Simulation summary

1. CNC(CH2)NC(a) → CH2CNC(a) + CN(a) on the nickel (111) surface: r²SCAN+rVV10//rev-vdW-DF2 (remark: the same calculation in rev-vdW-DF2 missed its lab check) activation energy from the adsorbed reactant 1.38 eV
2. elementary step SiBrCH$_{3}$* + * → CH$_{3}$* + SiBr* on Si-terminated Mo$_{3}$Si(110): r²SCAN+rVV10//rev-vdW-DF2 (remark: the same calculation in rev-vdW-DF2 missed its lab check) activation energy from the adsorbed reactant 1.35 eV
3. Cl atom transfer from adsorbed MoO$_{2}$Cl to the Si-terminated (112) surface of tetragonal MoSi$_{2}$, leaving MoO$_{2}$*: r²SCAN+rVV10//rev-vdW-DF2 (remark: the same calculation in rev-vdW-DF2 missed its lab check; the surface itself rearranges) activation energy from the adsorbed reactant 0.42 eV
4. reaction H2* → 2 H* on Si/Ti-terminated C54-TiSi2(131) (axes a < b < c): rev-vdW-DF2 (remark: this method missed its lab check) activation energy from the adsorbed reactant 0.43 eV, apparent activation energy relative to the gas-phase reactant 0.05 eV
5. decomposition of C$_{2}$H$_{2}$* to CHC* + H* over Al/Ni-terminated NiAl(110) in the presence of preadsorbed atomic iodine (3.2 atoms/nm²), 0.94 nm² cell: r²SCAN+rVV10//rev-vdW-DF2 (remark: the same calculation in rev-vdW-DF2 missed its lab check on clean surfaces' barriers; the barrier may be too high, as the path starts above the reactants' lowest state) activation energy from the adsorbed reactant 1.59 eV, transition-state energy relative to the separately adsorbed products 1.13 eV, change in apparent activation energy relative to the clean surface, both measured from the gas phase -0.02 eV
6. TiSi(210) surface reaction SiClN(CH$_{3}$)$_{2}$* → SiN(CH$_{3}$)$_{2}$* + Cl* (Si-terminated slab, cell edges b < c < a): r²SCAN+rVV10//rev-vdW-DF2 (remark: the same calculation in rev-vdW-DF2 missed its lab check) activation energy from the adsorbed reactant 0.25 eV
7. the reaction Ir(CH3CH(CH2)CH3)F5* → Ir(CH3C(CH2)CH3)F5* + H* on Al/Ir-terminated IrAl(110): optB88-vdW//rev-vdW-DF2 (remark: the same calculation in rev-vdW-DF2 missed its lab check; a bond is so stretched that an adsorbate may be little more than its pieces) activation energy from the adsorbed reactant 0.76 eV
8. surface reaction CH$_{2}$_ads → CH_ads + H_ads on single-crystal Ir(111): r²SCAN+rVV10//rev-vdW-DF2 (remark: the same calculation in rev-vdW-DF2 missed its lab check; the saddle is mainly another motion than the bond's breaking) activation energy from the adsorbed reactant 0.06 eV